First-principles data

When the reaction O-H* + HfCp(OMe)3 → O-Hf(C5H5)(OMe)2* + MeOH (HfCp(OMe)3 = (cyclopentadienyl)trimethoxohafnium) at a full inhibitor layer of (dimethylamino)trimethylsilane (bound by SiMe3(NMe2) + H* → SiC3H9* + C2H7N; 2.8 per nm²), less one molecule per cell, on non-crystalline SiO₂ with 4.1 surface OH groups per square nanometer (1.45 nm² slab cell, gas phase at 10 Pa) is calculated with transition-state theory on HSE06-D3(BJ)//r2SCAN+rVV10 (remark: not checked against measurements; one patch of a glass that a learned potential made; the slab has a lower form; with estimated vibrations), the log10 of the net rate per site in s⁻¹, ignoring competing reactions (150 °C) is 1.7, the log10 of the net rate per site in s⁻¹, ignoring competing reactions (250 °C) is 0.3 and the log10 of the net rate per site in s⁻¹, ignoring competing reactions (350 °C) is -0.5.